DFT results

ordered Mg$_{0.5}$Cd$_{0.5}$S (space group P$\bar{4}$m2), at T = 300 K by r2SCAN → κ$_{lat}$ (a axis) 13 W m⁻¹ K⁻¹, lattice thermal conductivity along [010] 13 W m⁻¹ K⁻¹, c-axis lattice thermal conductivity 9.7 W m⁻¹ K⁻¹
SmOF (space group R-3m), at 600 K by r2SCAN → κ$_{ph}$ 3.7 W m⁻¹ K⁻¹, lattice thermal conductivity without isotope scattering 3.8 W m⁻¹ K⁻¹, phonon thermal conductivity κ$_{ph}$ in grains of size 100 nm 2.9 W m⁻¹ K⁻¹, lattice thermal diffusivity 1.3 mm²/s, isochoric heat capacity per unit volume 2.79 MJ/(m³ K), anharmonic linewidth/frequency (heat-capacity-weighted, %) 5.1
Zn2ZrF8 (space group C2/m), at 300 K by r2SCAN → κ$_{ph}$ 2.3 W m⁻¹ K⁻¹, lattice thermal conductivity without isotope scattering 2.4 W m⁻¹ K⁻¹, phonon thermal conductivity κ$_{ph}$ in grains of size 100 nm 2.0 W m⁻¹ K⁻¹, lattice thermal diffusivity 0.84 mm²/s, isochoric heat capacity per unit volume 2.80 MJ/(m³ K), anharmonic linewidth/frequency (heat-capacity-weighted, %) 7.0
ZnPd$_{2}$PtO$_{6}$ (space group Cmmm), at T = 300 K by r2SCAN → κ$_{ph}$ 17 W m⁻¹ K⁻¹, lattice thermal conductivity without isotope scattering 17 W m⁻¹ K⁻¹, phonon thermal conductivity κ$_{ph}$ in grains of size 100 nm 9.2 W m⁻¹ K⁻¹, lattice thermal diffusivity 6.1 mm²/s, isochoric heat capacity per unit volume 2.78 MJ/(m³ K), anharmonic linewidth/frequency (heat-capacity-weighted, %) 1.3
GaS (space group P-6m2), at 600 K by r2SCAN+rVV10 → κ$_{lat}$ (a axis) 18 W m⁻¹ K⁻¹, lattice thermal conductivity along [010] 18 W m⁻¹ K⁻¹, c-axis lattice thermal conductivity 1.1 W m⁻¹ K⁻¹
BaTm$_{2}$Se$_{4}$ (space group Pnma), at T = 600 K by r2SCAN+rVV10 → κ$_{lat}$ (a axis) 1.0 W m⁻¹ K⁻¹, lattice thermal conductivity along [010] 2.0 W m⁻¹ K⁻¹, c-axis lattice thermal conductivity 1.1 W m⁻¹ K⁻¹
Mg$_{2}$AsN$_{3}$ (space group Cmc2$_{1}$), at T = 600 K by r2SCAN → κ$_{lat}$ (a axis) 17 W m⁻¹ K⁻¹, lattice thermal conductivity along [010] 18 W m⁻¹ K⁻¹, c-axis lattice thermal conductivity 22 W m⁻¹ K⁻¹
V$_{2}$AlC MAX phase, at T = 600 K by r2SCAN (remark: metallic, and in good metals electrons carry most of the heat; by r2SCAN, their part is 40 W/(m K) at 300 K; the lattice part leaves out scattering by electrons, so may be too high) → κ$_{ph}$ 33 W m⁻¹ K⁻¹, lattice thermal conductivity without isotope scattering 33 W m⁻¹ K⁻¹, phonon thermal conductivity κ$_{ph}$ in grains of size 100 nm 24 W m⁻¹ K⁻¹, lattice thermal diffusivity 10 mm²/s, isochoric heat capacity per unit volume 3.23 MJ/(m³ K), anharmonic linewidth/frequency (heat-capacity-weighted, %) 0.66
AgSb5O13 (space group Cmcm), at 600 K by r2SCAN → κ$_{lat}$ (a axis) 2.4 W m⁻¹ K⁻¹, lattice thermal conductivity along [010] 1.9 W m⁻¹ K⁻¹, c-axis lattice thermal conductivity 1.4 W m⁻¹ K⁻¹
Zr$_{2}$Pd$_{2}$InBi (space group I$\bar{4}$2d), at T = 300 K by r2SCAN → κ$_{lat}$ (a axis) 7.7 W m⁻¹ K⁻¹, lattice thermal conductivity along [010] 7.7 W m⁻¹ K⁻¹, c-axis lattice thermal conductivity 7.4 W m⁻¹ K⁻¹
CoNi$_{7}$Si$_{8}$ (space group P$\bar{1}$), at T = 300 K by r2SCAN (remark: metallic, and in good metals electrons carry most of the heat; the lattice part leaves out scattering by electrons, so may be too high) → κ$_{lat}$ (a axis) 10 W m⁻¹ K⁻¹, lattice thermal conductivity along [010] 10 W m⁻¹ K⁻¹, c-axis lattice thermal conductivity 9.7 W m⁻¹ K⁻¹
BaV$_{3}$O$_{8}$ (space group P$\bar{1}$), at T = 300 K by r2SCAN+U → κ$_{ph}$ 2.5 W m⁻¹ K⁻¹, lattice thermal conductivity without isotope scattering 2.5 W m⁻¹ K⁻¹, phonon thermal conductivity κ$_{ph}$ in grains of size 100 nm 2.0 W m⁻¹ K⁻¹, lattice thermal diffusivity 1.1 mm²/s, isochoric heat capacity per unit volume 2.31 MJ/(m³ K), anharmonic linewidth/frequency (heat-capacity-weighted, %) 3.2
ZnNiScO$_{4}$ (space group C2/c), at T = 300 K by r2SCAN+U → κ$_{lat}$ (a axis) 16 W m⁻¹ K⁻¹, lattice thermal conductivity along [010] 16 W m⁻¹ K⁻¹, c-axis lattice thermal conductivity 13 W m⁻¹ K⁻¹
Zn2Sn2Sb3P (space group C2), at 600 K by r2SCAN+rVV10 → κ$_{lat}$ (a axis) 4.5 W m⁻¹ K⁻¹, lattice thermal conductivity along [010] 4.9 W m⁻¹ K⁻¹, c-axis lattice thermal conductivity 4.7 W m⁻¹ K⁻¹
ordered Rb$_{0.5}$Li$_{0.5}$LaSe$_{2}$ (space group Cmcm), at T = 300 K by r2SCAN+rVV10 → κ$_{lat}$ (a axis) 2.5 W m⁻¹ K⁻¹, lattice thermal conductivity along [010] 1.4 W m⁻¹ K⁻¹, c-axis lattice thermal conductivity 1.5 W m⁻¹ K⁻¹
MgNb$_{2}$O$_{6}$ (space group Pbcn), at T = 600 K by r2SCAN → κ$_{ph}$ 3.3 W m⁻¹ K⁻¹, lattice thermal conductivity without isotope scattering 3.3 W m⁻¹ K⁻¹, phonon thermal conductivity κ$_{ph}$ in grains of size 100 nm 2.8 W m⁻¹ K⁻¹, lattice thermal diffusivity 1.0 mm²/s, isochoric heat capacity per unit volume 3.34 MJ/(m³ K), anharmonic linewidth/frequency (heat-capacity-weighted, %) 3.9